Simulation summary

crystal & symmetry & theory & plasma energy [eV] & root mean square Fermi speed [×10⁶ m/s] & coupling weighted logarithmic mean phonon energy [meV] & coupling weighted root mean square phonon energy [meV] & lambda times mean square phonon energy [meV²] & phonon energy below which half of lambda lies [meV] \\
\hline
ThRh$_2$ & P6$_3$/mmc & PBEsol with spin–orbit coupling & 1.9 & 0.32 & 9.6 & 12 & 33 & 10 \\